Calculated properties

Calculations on the reaction IrCl(CO)* → IrCl* + CO* on Si-terminated IrSi(011) (axes b < a < c) precovered with 2.5 Cl per nm² (supercell area of 1.57 nm²) with harmonic transition-state theory on rev-vdW-DF2 (remark: this method missed its lab check on clean surfaces' barriers; an adsorbed state may be short-lived) yield a lg(k_fwd/s⁻¹) at 200 °C of 0.9, a lg(k_fwd/s⁻¹) at 300 °C of 2.9 and a lg(k_fwd/s⁻¹) at 400 °C of 4.4.

Calculations on the transition state of the gas-phase ligand exchange GeH2Cl2 + AlH3 → GeH3Cl + AlH2Cl (singlet path) with ωB97X-D3(BJ) yield an absolute value of the imaginary frequency of 238 cm^-1, a Ge–Al bond length (additional bond between the reactants) of 2.97 angstrom, a Ge-Al Mayer bond order (extra bond between the reactants) of 0.19 and a total Hirshfeld charge of the reactant 1 fragment of 0.04 e.

With optB88-vdW//rev-vdW-DF2, we obtain for the reaction Al(iPr-amd)(C2H5)* → Al(iPr-amd)* + C2H5* on Al/Cu-terminated θ-CuAl2(101) (iPr-amd: N,N'-diisopropylacetamidinate) (remark: this method puts whole depositions too far uphill) a ΔE_rxn (species adsorbed separately) of 0.38 eV.

With transition-state theory on r2SCAN+rVV10, we obtain for the reaction O-H* + WF6 → O-WF5* + HF (first ligand exchange) on Si₀.₅Ge₀.₅(100) with OH-terminated Si and H-terminated Ge on every dimer, on alternate sides of the row (1.22 nm² supercell) (remark: this method missed its lab check on barriers; one random arrangement of the alloy) a log10 r (r in s⁻¹ per free site), from the gas phase at 1 Torr and 100 °C of 0.6, a log10 r (r in s⁻¹ per free site), from the gas phase at 1 Torr and 200 °C of 0.5, a log10 r (r in s⁻¹ per free site), from the gas phase at 1 Torr and 300 °C of 0.6, a log10 r (r in s⁻¹ per free site), from the gas phase at 1 Torr and 400 °C of 0.6, a log10 k (s⁻¹) for barrier crossing from the adsorbed state, 100 °C of 5.9 and a log10 k (s⁻¹) for barrier crossing from the adsorbed state, 200 °C of 7.4.

Calculations on an O atom (bonded to 3 Ga; 3.12 Å from the defect) at an O vacancy (charge 0; the missing O was bonded to 3 Ga and 1 Zn; nearest metals Ga at 1.6 Å, Ga at 1.8 Å, Ga at 2.1 Å, Zn at 2.7 Å and Ga at 3.5 Å) in a-GaZnO (Ga:Zn = 5:1) with r2SCAN (remark: not checked against measurements; a learned potential made the glass; with the core hole its sign may differ) yield a ΔEB(O 1s, initial state) with respect to the pristine-film O average of -0.09 eV and a defect-induced initial-state shift in the O 1s binding energy of the same atom of -0.02 eV.

With r2SCAN+rVV10, we obtain for S/ZrN(100) (single adatom, bare surface) (remark: the program warned about an electronic state) a closest Zr separation at the diffusion saddle point (lowest-barrier hop) of 2.32 angstrom, a height h at the TS of the most favorable hop, above the top atom of the clean surface of 2.52 angstrom, a Bader charge at the transition state for the most favourable hop of -1.11 e and a size of the adatom's Hirshfeld spin moment at the activated state of the easiest hop of 0.00 Bohr magnetons.

Calculations on an O atom (bonded to 2 In and 2 Ga; 2.92 Å from the defect) at interstitial H (charge -1; as H on metal; nearest metals Ga at 1.6 Å, In at 2.5 Å, Ga at 2.7 Å, Ga at 2.8 Å and In at 3.5 Å) in a-InGaO (In:Ga = 1:2) with HSE06 on r2SCAN geometries (remark: such values missed their lab check; a learned potential made the glass; usually not the lowest form at this charge; includes a lasting rearrangement of the glass) yield an oxygen-17 quadrupolar coupling C_Q of 4.03 MHz.

Calculations on an O atom (bonded to 3 In and 1 Zn; 2.83 Å from the defect) at interstitial H (charge -1; as H on metal; nearest metals Zn at 1.7 Å, In at 1.9 Å, In at 2.3 Å, In at 3.1 Å and In at 3.4 Å) in a-InZnO (In:Zn = 5:1) with LAK on r2SCAN geometries (remark: such values missed their lab check; a learned potential made the glass; usually not the lowest form at this charge) yield an oxygen-17 quadrupolar coupling C_Q of -1.68 MHz.